DFT results

MnFe₃Ni (I4mm, tetragonal), (110) slab, 9.8 Å thick film by DFT (r2SCAN) → work function Φ 4.42 eV
Y₂VAsO₈ (I4̄m2, tetragonal) by DFT (PBEsol) → formation enthalpy -2.80 eV per atom
BaLa₂Pt (R3̄m, rhombohedral), (112̄0) slab, 6.3 Å thick film by DFT (PBEsol) → work function Φ 2.79 eV
V₃W₆Cr₂ (C2/m, monoclinic), (110) slab, 8.5 Å thick film by r2SCAN+rVV10 → density of states within about 0.2 eV of the Fermi energy 0.764 states/eV per atom
Cs₃ReO₄ (Imm2, orthorhombic) by DFT (PBEsol) → calculated E_LUMO − E_HOMO 1.672 eV
Ta₂NbMoCo₁₂ (C2, monoclinic), neutral vacant tantalum site, relative to the pure elements, supercell of 32 atoms by DFT (r2SCAN) → E_f 2.56 eV
Co₄AgSe₈ (F4̄3m, cubic), (001) slab, 5.0 Å thick film by r2SCAN+rVV10 → density of states within about 0.2 eV of the Fermi energy 0.889 states/eV per atom
o-LuFeO₃, (100) slab, 11.0 Å thick film by optPBE-vdW (remark: doubtful: it includes the strain energy of another functional's geometry) → specific surface energy 1.30 J/m²
ordered ReSe₀.₅Te₁.₅ (P1̄, triclinic) by SevenNet-0+D3(BJ) (machine-learned potential) (remark: without LO-TO splitting) → ω_max(Γ) 250 cm^-1
WTi₇Si₅Ge₃ (Pm, monoclinic), neutral vacant titanium site (site 6 of 7), 32-site supercell by hybrid DFT (HSE06) → density of states within about 0.4 eV of the Fermi energy 0.429 states/eV per atom
AgGaO₂ (Pna2₁, orthorhombic), (100) slab, 8.2 Å thick film by DFT (LDA) (remark: doubtful: it includes the strain energy of another functional's geometry) → specific surface energy 1.12 J/m²
AgCuHgGeTe₄ (I4̄, tetragonal), neutral antisite germanium on the silver sublattice, relative to the pure elements, supercell of 32 atoms by mBEEF (remark: doubtful: it includes the strain energy of another functional's geometry) → E_f 1.54 eV
IrSbAs, (001)-cut slab, thickness t ≈ 9 Å (ordered-cell indices) by hybrid DFT (HSE06) → calculated energy band gap 0.00 eV
V6MoFe (Pm-3), neutral Fe vacancy, 32-atom cell, from the pure elements by hybrid DFT (HSE06) (remark: doubtful: it includes the strain energy of another functional's geometry) → E_f 2.16 eV
Heusler Ni₂CuSb by DFT (PBEsol) → density of states within about 0.2 eV of the Fermi energy 0.499 states/eV per atom, average electron speed at the Fermi level 6.298 10⁵ m/s
pseudowollastonite-type SrSiO₃ by MS0 (remark: doubtful: it includes the strain energy of another functional's geometry) → formation enthalpy -3.19 eV per atom [expt.: formation enthalpy -389.8 kcal/mol, or -3.381 eV/atom (298 K)]
Ba₂MgAu, (110)-cut slab, thickness t ≈ 8 Å (ordered-cell indices) by MGGAC → density of states within about 0.2 eV of the Fermi energy 1.040 states/eV per atom
Ba₂CaFeO₆ (Fm3̄m, cubic), (110) slab, 5.8 Å thick film by DFT (r2SCAN) (remark: doubtful: it includes the strain energy of another functional's geometry) → specific surface energy 1.25 J/m²
PuIr2 (Fd-3m), W substituting for Pu, 1 in 8 by DFT (PBEsol) → density of states within about 0.4 eV of the Fermi energy 2.058 states/eV per atom, spin polarization near the Fermi level 61.31 %, total spin moment per cell 32.47 Bohr magnetons, highest spin magnetic moment among all atomic sites 4.693 Bohr magnetons
TiRuRhAl (F-43m), Si substituting for Al, 1 in 8 by mBEEF (remark: doubtful: it includes the strain energy of another functional's geometry) → substitution energy E_sub 0.82 eV
UNCl (P4/nmm), (100) surface, 11.4 Å film by DFT (PBEsol) → highest spin magnetic moment among all atomic sites 1.581 Bohr magnetons
BaInGa₂Ge (C2, monoclinic), (100) slab, 9.7 Å thick film by HISS+SOC (remark: doubtful) → density of states within about 0.2 eV of the Fermi energy 0.247 states/eV per atom
Ba₃Au₃In₆Si₂Ge (Fmm2, orthorhombic) by DFT (r2SCAN) → mean nearest-neighbor distance dNN(Si) 2.463 Å
Ti₁₀PtSb₅ (I422, tetragonal) by DFT (LDA) → density of states within about 0.4 eV of the Fermi energy 0.983 states/eV per atom